Crystal & Symmetry & System & Functional & Remark & Result \\
\hline
FeP2S6V & No. 5 & at 1 GPa & HSE06 & doubtful: the step to a band edge, which was taken from another method's bands, may not hold here & calculated bandgap 2.23 eV \\
ordered Sn0.25Si0.25Ge0.5 & No. 156 & at 6 GPa & PBE & - & relative change in volume ΔV/V_0 -8.369 % \\
Pb7S4Se3 & No. 166 & - & AM05 & doubtful: the gap is so narrow that the bands may be inverted & hole eff. mass (directional harmonic avg.) 0.100 m₀ \\
Al5P3Sb2 & R3m & - & HSE06 & - & calculated bandgap 1.06 eV \\
W5Ge3 & P63/mcm & +1% biaxial strain in the (10-10) plane & PBE & - & DOS within ~0.4 eV of E_F 0.688 states/eV per atom \\
Cu10LaSr & No. 191 & - & SevenNet-0 (machine-learned potential) & - & bulk modulus B 91 GPa \\
C2Hf2OTi & No. 139 & - & SevenNet-0 (machine-learned potential) & - & Voigt–Reuss–Hill shear modulus 123.3 GPa; polycrystalline Young's modulus (Hill) 314.4 GPa; stiffness matrix element C11 378.2 GPa; stiffness matrix element C12 196.9 GPa; stiffness matrix element C13 109.3 GPa; stiffness matrix element C33 504.8 GPa \\
Se2Zr & No. 164 & -1.5% uniaxial strain along [11-20] & PBE+D3(BJ) & - & mean lateral strain ε_lat 0.216 % \\